Calculated properties

According to transition-state theory on ωB97M-V//r2SCAN+rVV10, tetrakis(ethylmethylamido)hafnium adsorbed on a full inhibitor layer of butanethiol (bound by BuSH + OH* → C4H9S* + H2O; 3.3 per nm²), less one molecule per cell, on amorphous HfO2 with 6.7 OH/nm² (1.19 nm² slab cell, gas phase at 10 Pa) (remark: not checked against measurements; one patch of a glass that a learned potential made; with estimated vibrations) has a log10 of the equilibrium site occupancy (fraction of sites) by the intact molecule at 250 °C, neglecting reactions of -4.8.
According to transition-state theory on optB88-vdW//r2SCAN+rVV10, SiH3(NSi2H6) adsorbed on methylated amorphous SiO2 as a model for SiOCH, with 2.8 Si–CH3 nm⁻² and 1.4 OH nm⁻² (1.45 nm² slab cell, gas phase at 10 Pa) (remark: not checked against measurements; one patch of a glass that a learned potential made; the slab may have a lower form) has a log10 of the equilibrium site occupancy (fraction of sites) by the intact molecule at 250 °C, neglecting reactions of -6.0.
At the transition-state theory on rev-vdW-DF2//r2SCAN+rVV10 level, methoxo(methyl)bis(methylcyclopentadienyl)hafnium adsorbed on a full inhibitor layer of ethanol (bound by EtOH → C2H5O* + ½ H2; 4.7 per nm²) on clean copper (111) surface (1.48 nm² slab cell, gas phase at 10 Pa) (remark: not checked against measurements; with estimated vibrations) shows a log10 of the equilibrium site occupancy (fraction of sites) by the intact molecule at 250 °C, neglecting reactions of -10.5.
According to transition-state theory on rev-vdW-DF2//r2SCAN+rVV10, Mo(CO)6 adsorbed on a full inhibitor layer of benzotriazole (bound by benzotriazole + NH2* → C6H4N3* + NH3; 3.4 per nm²), less one molecule per cell, on amorphous Si3N4 with 4.3 NH2 and 4.3 NH per nm² (1.16 nm² cell, gas at 10 Pa) (remark: not checked against measurements; one patch of a glass that a learned potential made; the slab has a lower form; with estimated vibrations) has a log10 of the equilibrium site occupancy (fraction of sites) by the intact molecule at 250 °C, neglecting reactions of -8.2.